First-principles data

formula & symmetry & system & functional & remark & net magnetic moment [μB per atom] & observed \\
\hline
(11-20) Ni1 Pd1 surface & R-3m & 4.0-Å-thick slab & PBEsol & - & 0.6 & - \\
B2 Co1 Fe1 & Pmc2$_1$ & - & PBEsol & - & 0.3 & - \\
(100) Nb1 O4 V1 surface & P-42$_1$m & 7.1-Å-thick slab & RPBE & - & 0.3 & - \\
Al1 Co2 O4 & Fd-3m & - & PBE & - & 1.0 & - \\
(111) L12-ordered CoPd$_3$ surface & - & 6.7-Å-thick slab & PBE & - & 0.8 & - \\
Co1 Ni1 Pt1 & - & (001) surface slab, thickness ≈ 13 Å, indexed as {0001} in the underlying hexagonal cell, Pd substituted for the outermost Pt & WC & - & 1.0 & - \\
alpha-ferric oxide & R-3c & - & LDA & doubtful: the cells may be in different spin or electronic states, so their differences needn't come from the stated change & 1.3 & saturation moment per atom = 0.002 μB (α (hematite), in a saturating field, along perpendicular to [111], weak ferromagnetic moment of canted antiferromagnet) \\
Ag1 Cr1 S1 Te1 & Cm & - & rSCAN & - & 0.8 & - \\
(010) B27 iron monoboride surface & - & 5.9-Å-thick slab & r2SCAN & - & 1.0 & - \\
(100) O4 Ti1 V1 surface & I-4m2 & 3.8-Å-thick slab & PBE & - & 0.1 & - \\
(110) Fe2 Pd1 Pt1 surface & Pmmm & 6.5-Å-thick slab & LDA & - & 1.7 & - \\
Co5 Fe2 Ni1 Pt8 & I-42m & - & PBE & - & 1.1 & - \\